Computed values

We ran r2SCAN+rVV10 on a (0001)-oriented surface of Ca2RuO3(OH)3 (space group R3) and found that its surface energy per unit area is 0.70 J/m².